Computed values

FeCo2SnN (P4/mmm) by DFT-r2SCAN -> minimum Co–N interatomic distance 1.92 angstrom, minimum Fe–N interatomic distance 1.94 angstrom, minimum Fe–Sn interatomic distance 2.72 angstrom
BaIn4Sn2 (Cmmm) by DFT-r2SCAN -> nearest-neighbour spacing d(Sn–Sn) 2.90 angstrom, minimum In–Sn interatomic distance 3.08 angstrom, minimum Ba–Sn interatomic distance 3.85 angstrom